Calculated properties

Within DFT-r2SCAN, RbInGeCl₆ [P-1] is found to have a ΔHf of -1.45 eV/atom. Cu₂SnPS₄F [P2₁] was studied in r2SCAN+rVV10, where its ΔHf equals -0.65 eV/atom. RuWO₄N [P4₂/ncm] was studied in r2SCAN+rVV10, where its ΔHf equals -1.60 eV/atom. Within DFT-r2SCAN, ThFeCo3Ir [P-6m2] is found to have a ΔHf of -0.16 eV/atom. Au2SbSe3 [C2/c] was studied in r2SCAN+rVV10, where its ΔHf equals -0.10 eV/atom. MnCo4Al3 [Im-3m] was studied in DFT-r2SCAN, where its ΔHf equals -0.42 eV/atom. cobalt platinum iridium telluride (CoPt₂IrTe₆) [P-3m1] was studied in r2SCAN+rVV10, where its ΔHf equals -0.34 eV/atom. Within DFT-r2SCAN, GeSi₃O₈ [Cc] is found to have a ΔHf of -2.69 eV/atom.